| Crystal | Symmetry | Case | Method | Remark | Result |
|---|---|---|---|---|---|
| tungsten molybdenum nitride (WMoN2) | #58 | - | GGA-PBE | doubtful: the cells may differ in a second way, such as a distortion that only some of them made, so their differences needn't come from the stated change | electronic density of states near the Fermi level (within about 0.4 eV) 0.453 states/eV per atom; energy relative to the ordered Cm structure 10.54 meV atom⁻¹ |
| Mn2FeCo3Ni6 | Pmm2 | +1.6% biaxial strain in the (001) plane | GGA-PBE | - | electronic density of states near the Fermi level (within about 0.4 eV) 1.083 states/eV per atom; degree of spin polarisation around EF -22.05 %; largest atomic spin magnetic moment 3.106 μ_B; elastic strain energy 3.810 meV atom⁻¹; average in-plane stress (σxx + σyy)/2 (tensile > 0) 3.383 GPa |
| hafnium zirconium titanium nitride (HfZrTiN3) | #5 | - | r²SCAN | - | electronic density of states near the Fermi level (within about 0.4 eV) 0.378 states/eV per atom |
| Pt3CoNi8 | Pmmm | - | GGA-PBEsol | - | electronic density of states near the Fermi level (within about 0.4 eV) 1.435 states/eV per atom; degree of spin polarisation around EF -53.25 %; largest atomic spin magnetic moment 1.804 μ_B |